{"formula": "ZrS₃/GeI₂ heterobilayer", "xc": "HSE06 with r2SCAN's spin-orbit shift", "computed band gap E_g of GeI₂ [eV]": 2.665, "computed band gap E_g of ZrS₃ [eV]": 2.013}
{"formula": "PdSe₂/WSe₂ heterobilayer", "xc": "HSE06 with r2SCAN's spin-orbit shift", "computed band gap E_g of WSe₂ [eV]": 1.720, "computed band gap E_g of PdSe₂ [eV]": 2.252}
{"formula": "Mo₀.₅W₀.₅S₂/HfSeS heterobilayer", "xc": "HSE06 with r2SCAN's spin-orbit shift", "computed band gap E_g of HfSeS [eV]": 1.411, "computed band gap E_g of Mo₀.₅W₀.₅S₂ [eV]": 2.051}
{"formula": "MoTeSe on ZrSSe", "xc": "HSE06 with r2SCAN's spin-orbit shift", "computed band gap E_g of ZrSSe [eV]": 1.376, "computed band gap E_g of MoTeSe [eV]": 1.592}
{"formula": "MoTeS/ZrS₂ heterobilayer", "xc": "HSE06 with r2SCAN's spin-orbit shift", "computed band gap E_g of ZrS₂ [eV]": 1.981, "computed band gap E_g of MoTeS [eV]": 1.490}
{"formula": "HfS₃/GaS heterobilayer", "xc": "HSE06 with r2SCAN's spin-orbit shift", "computed band gap E_g of GaS [eV]": 3.297, "computed band gap E_g of HfS₃ [eV]": 1.937}
{"formula": "Mo0.25W0.75Se2 on WSSe", "xc": "HSE06 with r2SCAN's spin-orbit shift", "computed band gap E_g of WSSe [eV]": 1.904, "computed band gap E_g of Mo₀.₂₅W₀.₇₅Se₂ [eV]": 1.741}
{"formula": "PtO2 on WSi2N4", "xc": "HSE06 with r2SCAN's spin-orbit shift", "computed band gap E_g of WSi₂N₄ [eV]": 2.730, "computed band gap E_g of PtO₂ [eV]": 3.429}
{"formula": "ZrNCl on Mo0.25W0.75Te2", "xc": "HSE06 with r2SCAN's spin-orbit shift", "remark": "unreliable, as it has next to no gap", "computed band gap E_g of Mo₀.₂₅W₀.₇₅Te₂ [eV]": 1.223, "computed band gap E_g of ZrNCl [eV]": 2.881}
{"formula": "PbFI/WS₂ heterobilayer", "xc": "HSE06 with r2SCAN's spin-orbit shift", "computed band gap E_g of WS₂ [eV]": 2.044, "computed band gap E_g of PbFI [eV]": 2.774}
{"formula": "SnSe/SnS heterobilayer", "xc": "HSE06 with r2SCAN's spin-orbit shift", "computed band gap E_g of SnS [eV]": 2.126, "computed band gap E_g of SnSe [eV]": 1.510}
{"formula": "ZrSe₂/In2Se3-oct heterobilayer", "xc": "HSE06 with r2SCAN's spin-orbit shift", "computed band gap E_g of In₂Se₃-oct [eV]": 1.504, "computed band gap E_g of ZrSe₂ [eV]": 1.075}
{"formula": "WSi₂N₄/SnS₂ heterobilayer", "xc": "HSE06 with r2SCAN's spin-orbit shift", "computed band gap E_g of SnS₂ [eV]": 2.457, "computed band gap E_g of WSi₂N₄ [eV]": 2.730}
{"formula": "WTe₂/HfSe₂ heterobilayer", "xc": "HSE06 with r2SCAN's spin-orbit shift", "remark": "unreliable, as it has next to no gap", "computed band gap E_g of HfSe₂ [eV]": 1.132, "computed band gap E_g of WTe₂ [eV]": 1.139}
{"formula": "MoSeTe/In2Se3-oct heterobilayer", "xc": "HSE06 with r2SCAN's spin-orbit shift", "remark": "unreliable, as it has next to no gap", "computed band gap E_g of In₂Se₃-oct [eV]": 1.504, "computed band gap E_g of MoSeTe [eV]": 1.592}
{"formula": "TeO₂/HfNBr heterobilayer", "xc": "HSE06 with r2SCAN's spin-orbit shift", "computed band gap E_g of HfNBr [eV]": 2.972, "computed band gap E_g of TeO₂ [eV]": 3.665}
{"formula": "ZrSe₂/PtSe₂ heterobilayer", "xc": "HSE06 with r2SCAN's spin-orbit shift", "computed band gap E_g of PtSe₂ [eV]": 1.741, "computed band gap E_g of ZrSe₂ [eV]": 1.075}
{"formula": "WSi₂N₄/Mo₀.₅W₀.₅Te₂ heterobilayer", "xc": "HSE06 with r2SCAN's spin-orbit shift", "computed band gap E_g of Mo₀.₅W₀.₅Te₂ [eV]": 1.286, "computed band gap E_g of WSi₂N₄ [eV]": 2.730}
{"formula": "WSTe/MoTeS heterobilayer", "xc": "HSE06 with r2SCAN's spin-orbit shift", "remark": "unreliable, as it has next to no gap", "computed band gap E_g of MoTeS [eV]": 1.490, "computed band gap E_g of WSTe [eV]": 1.649}
{"formula": "MoSTe/MoSe₂ heterobilayer", "xc": "HSE06 with r2SCAN's spin-orbit shift", "computed band gap E_g of MoSe₂ [eV]": 1.795, "computed band gap E_g of MoSTe [eV]": 1.490}
{"formula": "HfNI/ZrS₃ heterobilayer", "xc": "HSE06 with r2SCAN's spin-orbit shift", "computed band gap E_g of ZrS₃ [eV]": 2.013, "computed band gap E_g of HfNI [eV]": 1.367}
{"formula": "Mo0.25W0.75Se2 on MoSeTe", "xc": "HSE06 with r2SCAN's spin-orbit shift", "computed band gap E_g of MoSeTe [eV]": 1.592, "computed band gap E_g of Mo₀.₂₅W₀.₇₅Se₂ [eV]": 1.741}
{"formula": "MoSSe/SnS₂ heterobilayer", "xc": "HSE06 with r2SCAN's spin-orbit shift", "computed band gap E_g of SnS₂ [eV]": 2.457, "computed band gap E_g of MoSSe [eV]": 1.938}
{"formula": "In2Se3-tet on MoSi2N4", "xc": "HSE06 with r2SCAN's spin-orbit shift", "computed band gap E_g of MoSi₂N₄ [eV]": 2.396, "computed band gap E_g of In₂Se₃-tet [eV]": 1.504}